DFT results

formula; symmetry; method; result
Al₂CrV₃C₂; P3m1; r2SCAN meta-GGA; "shear modulus μ 136 GPa; Young's modulus E 322 GPa; ν 0.19; mass density 5.00 g cm⁻³; bulk modulus of elasticity 170 GPa; Ranganathan–Ostoja-Starzewski anisotropy index 0.02"
SnV₈; I4/mmm; r2SCAN meta-GGA; "nearest-neighbour spacing d(V–V) 2.41 angstrom; shortest V–Sn bond length 2.77 angstrom"
Pd5AuIn2; I4/mmm; r2SCAN meta-GGA; "single-crystal elastic constant C11 228 GPa; single-crystal elastic constant C12 104 GPa; single-crystal elastic constant C13 140 GPa; single-crystal elastic constant C33 199 GPa; single-crystal elastic constant C44 73.7 GPa; single-crystal elastic constant C66 39.7 GPa"
C49 HfSi2; Cmcm; r2SCAN meta-GGA; "single-crystal elastic constant C11 258 GPa; single-crystal elastic constant C12 78.4 GPa; single-crystal elastic constant C13 97.4 GPa; single-crystal elastic constant C22 190 GPa; single-crystal elastic constant C23 74.4 GPa; single-crystal elastic constant C33 301 GPa"